cubic CsAg (#221) was studied in DFT-r2SCAN, where its B_0 equals 9 GPa.

Within DFT-r2SCAN, triclinic Cs3CdO2(NO3) (#2) is found to have a B_0 of 17 GPa.

triclinic La4MgTi3O12 (#2) was studied in r2SCAN+U, where its B_0 equals 161 GPa.

CaBeSi (P4/nmm) was studied in DFT-r2SCAN, where its B_0 equals 63 GPa.

Within DFT-PBEsol, rhombohedral Lu2MoFe3 (#166) is found to have a B_0 of 142 GPa.

rhombohedral NiMoN2 (#160) was studied in DFT-r2SCAN, where its B_0 equals 287 GPa.

Within DFT-r2SCAN, tetragonal Ba4TiTa3O12 (#123) is found to have a B_0 of 174 GPa.

Within DFT-r2SCAN, tetragonal MnGaSi (#129) is found to have a B_0 of 181 GPa.

rhombohedral Hf2TiNi9 (#166) was studied in DFT-r2SCAN, where its B_0 equals 204 GPa.

tetragonal LaFe2Ge2 (#139) was studied in DFT-r2SCAN, where its B_0 equals 98 GPa.

Within r2SCAN+rVV10, AuS (C2/m) (no spin) is found to have a B_0 of 34 GPa.

Within DFT-r2SCAN, tetragonal VPd6Ga (#123) is found to have a B_0 of 181 GPa.